First-principles data

PBE0-D3(BJ)//ωB97X-D3(BJ) predicts that the InCl2 + NC4H8 dissociation channel of the isolated InCl2(NC4H8) molecule (ligand: pyrrolidino) (remark: not checked against measurements) has a bond dissociation energy at 0 K of 2.14 eV.

PBE0-D3(BJ)//ωB97X-D3(BJ) predicts that the gas-phase bond fission of TiHF3 yielding TiHF2 + F (remark: not checked against measurements) has a bond dissociation energy at 0 K of 5.82 eV.

PBE0-D3(BJ)//ωB97X-D3(BJ) gives the gas-phase dissociation Mo(NtBu)2(NH2) → Mo(NtBu)2 + NH2 (remark: not checked against measurements; a ground state's spin is unsure) a bond dissociation energy at 0 K of 3.98 eV.

ωB97M-V//ωB97X-D3(BJ) predicts that the gas-phase dissociation BMe2(NH3) → BMe(NH3) + CH3 (remark: not checked against measurements) has a bond dissociation energy at 0 K of 3.60 eV.

PBE0-D3(BJ)//ωB97X-D3(BJ) gives the gas-phase bond fission of H2S yielding SH + H (remark: not checked against measurements) a bond dissociation energy at 0 K of 3.75 eV.

CCSD(T)//ωB97X-D3(BJ) predicts that the gas-phase bond fission of CHF2 yielding CF2 + H (remark: not checked against measurements) has a bond dissociation energy at 0 K of 2.66 eV.

PBE0-D3(BJ)//ωB97X-D3(BJ) gives the gas-phase dissociation TiCl3Br → TiCl2Br + Cl (remark: not checked against measurements) a bond dissociation energy at 0 K of 3.80 eV.

ωB97M-V//ωB97X-D3(BJ) predicts that the gas-phase dissociation SnMe3(NC4H8) → SnMe3 + NC4H8 (ligand: pyrrolidino) (remark: not checked against measurements) has a bond dissociation energy at 0 K of 2.69 eV.

ωB97M-V//ωB97X-D3(BJ) predicts that the gas-phase dissociation ReCl2 → ReCl + Cl (remark: not checked against measurements; includes a large, rough spin-orbit shift; a ground state's spin is unsure) has a bond dissociation energy at 0 K of 4.25 eV.

ωB97M-V//ωB97X-D3(BJ) gives the gas-phase dissociation AlCl(NHtBu) → Al(NHtBu) + Cl (remark: not checked against measurements) a bond dissociation energy at 0 K of 3.21 eV.

r2SCAN-D4//ωB97X-D3(BJ) gives the gas-phase dissociation NEtMe2 → NMe2 + C2H5 (parent molecule: ethyldimethylamine) (remark: not checked against measurements) a bond dissociation energy at 0 K of 2.85 eV.

B2GP-PLYP-D3(BJ)//ωB97X-D3(BJ) predicts that the gas-phase dissociation HNMe2 → NMe2 + H (parent molecule: dimethylamine) (remark: not checked against measurements) has a bond dissociation energy at 0 K of 3.87 eV.